Calculations on an MFM capacitor at V = 0 (film: Pca21 Hf₀.₅Zr₀.₅O₂ (001), both electrodes: IrO₂ (100) with O termination) (8 cation planes thick, ordered alloy, rutile IrO2 strained to fit the film, abrupt single-domain model, polarization counted from cubic fluorite, with 1/2 N added for each outermost cation at its top interface, polarized toward the top interface) with spin-polarized r²SCAN+rVV10 on geometries relaxed without spin (remark: not checked against measurements; the reference film became distorted at an interface; includes any change in the interface's reconstruction) yield an uncorrected reaction energy for N uptake by the stoichiometric interface from N₂ at 0 K of 1.69 eV per N added.